Calculated properties

Compound; Case; Theory; Remark; Arrhenius activation energy of molecular desorption (250 °C) [eV]; Log10 of the rate constant of molecular desorption in s⁻¹ (150 °C); Log10 of the rate constant of molecular desorption in s⁻¹ (250 °C); Log10 of the rate constant of molecular desorption in s⁻¹ (350 °C)
methylated a-SiO2 slab modeling SiOCH, bearing 2.8 Si-CH3 groups and 1.4 OH groups per nm²; "(benzene)(1,3-cyclohexadiene)ruthenium adsorbed on a full inhibitor layer of bis(dimethylamino)dimethylsilane (bound by SiMe2(NMe2)2 + H* → SiC4H12N* + C2H7N; 0.7 per nm²), 1.45 nm² supercell"; transition-state theory on optB88-vdW//r²SCAN+rVV10; "not checked against measurements; one patch of a glass that a learned potential made; the slab may have a lower form; with estimated vibrations"; 0.78; 8.6; 10.4; 11.6